Simulation summary

crystal, system, theory, remark, binding energy Eb of the fluorine 1s level with respect to the vacuum level of the surface without adsorbates (calibrated to one measured line) [eV]
fluorinated (-111) face of monoclinic-phase HfO2 carrying 18.3 fluorine atoms per square nanometer, "surface F atom (bonded to Hf, and to Zr of the adsorbate; 0.6 Å below the adsorbate-free surface's top heavy atom) beside intact adsorbed ZrCl4, adsorption density 0.76 nm⁻²", PBEsol ΔSCF on r²SCAN+rVV10 geometries, "its lab check passed, but had no case like this; the surface is metastable, as it has a lower form; partly dissociated, with a bond stretched by over 18%", 691.28